DFT results

rigid-ion Morse (force field) predicts that the (110) surface of Ca2Ti2SnO8 [C2/m] (10.5 Å film) has a surface energy of 1.16 J/m2.
DFT (LDA) predicts that a (100)-oriented YCoGe$_2$ surface [Cmcm, #63] (film 8.2 angstroms in thickness) (remark: doubtful: it includes the strain energy of another functional's geometry) has a surface energy of 1.66 J/m2.
DFT-r2SCAN gives a (11$\bar{2}$0)-oriented Nb$_2$GaC surface [R$\bar{3}$m, #166] (film 6.2 angstroms in thickness) a surface energy of 2.42 J/m2.
DFT-HSE06 gives the (010) surface of Sr2FeO3 [Immm] (7.6 Å film) (remark: doubtful: it includes the strain energy of another functional's geometry) a surface energy of 1.25 J/m2.
PET-MAD-S 1.6 (machine-learned potential) gives a (010)-oriented LiPoO$_2$Br surface [P2$_1$/m, #11] (film 8.2 angstroms in thickness) a surface energy of 0.43 J/m2.
DFT-HSE06 gives a (010)-oriented HfW$_3$C$_4$ surface [C2/m, #12] (film 7.8 angstroms in thickness) (remark: doubtful: it includes the strain energy of another functional's geometry) a surface energy of 3.06 J/m2.
vdW-DF3-opt1 gives the (110) surface of Ag5Al4 [I4/mmm] (12.3 Å film) (remark: doubtful: it includes the strain energy of another functional's geometry) a surface energy of 1.09 J/m2.
DFT-r2SCAN gives a (100)-oriented AuCu$_2$Zn surface [I4/mmm, #139] (film 7.5 angstroms in thickness) a surface energy of 1.37 J/m2.
DFT-PBEsol predicts that a (110)-oriented Sr$_2$Ru$_3$O$_8$ surface [C2/m, #12] (film 10.8 angstroms in thickness) (remark: doubtful) has a surface energy of 0.81 J/m2.
DFT-HSE06 gives the (100) surface of Ag3PSe4 [Pmn21] (11.8 Å film) a surface energy of 0.19 J/m2.
SevenNet-l3i5 (machine-learned potential) gives a (111)-oriented L12 Ni$_3$Ge surface [Pm$\bar{3}$m, #221] (film 6.1 angstroms in thickness) a surface energy of 1.48 J/m2.
DFT-PBEsol predicts that the (10-10) surface of ZrRh3Ge2 [P63/mmc] (11.0 Å film) has a surface energy of 2.07 J/m2.
DFT-r2SCAN predicts that a (10$\bar{1}$0)-oriented Mg$_5$Bi surface [P$\bar{6}$2m, #189] (film 9.6 angstroms in thickness) has a surface energy of 0.74 J/m2.
DFT-PBEsol predicts that a (001)-oriented NbCoGe surface [Pnma, #62] (film 14.2 angstroms in thickness) has a surface energy of 3.03 J/m2.
DFT-HSE06 predicts that a (110)-oriented Zr$_6$N$_5$ surface [C2/m, #12] (film 13.9 angstroms in thickness) (remark: doubtful: it includes the strain energy of another functional's geometry) has a surface energy of 2.33 J/m2.
DFT-PBEsol gives a (11$\bar{2}$0)-oriented ZnGeN$_2$ surface [R3m, #160] (film 6.4 angstroms in thickness) a surface energy of 1.35 J/m2.
r2SCAN+rVV10 gives the (001) surface of rock-salt CrN [Fm-3m] (6.1 Å film) (remark: not the ground state; doubtful: it includes the strain energy of another functional's geometry) a surface energy of 1.91 J/m2.
DFT-PBEsol predicts that the (010) surface of Hf2ZrTiN2 [Amm2] (15.0 Å film) has a surface energy of 2.48 J/m2.
DFT-PBEsol predicts that a (110)-oriented FeAl surface [Imma, #74] (film 9.6 angstroms in thickness) has a surface energy of 2.37 J/m2.
rMS-RPBEl predicts that the (100) surface of Mg7In2Ga2 [C2/m] (3.4 Å film) (remark: doubtful: it includes the strain energy of another functional's geometry) has a surface energy of 0.78 J/m2.
PET-MAD-S 1.6 (machine-learned potential) predicts that a (10$\bar{1}$0)-oriented Mg$_3$Y$_3$CuGe$_2$ surface [P$\bar{6}$2m, #189] (film 12.4 angstroms in thickness) has a surface energy of 1.31 J/m2.
DFT-r2SCAN predicts that the (010) surface of CoPS [P21/c] (13.4 Å film) has a surface energy of 1.55 J/m2.
PET-OMat-S (machine-learned potential) predicts that a (100)-oriented Cd$_3$Hg$_2$S$_5$ surface [Imm2, #44] (film 8.3 angstroms in thickness) has a surface energy of 0.27 J/m2.
MACE-MPA-0 (machine-learned potential) predicts that a (11$\bar{2}$0)-oriented Sc$_4$Ag$_2$ZnGa surface [R$\bar{3}$m, #166] (film 7.1 angstroms in thickness) has a surface energy of 1.16 J/m2.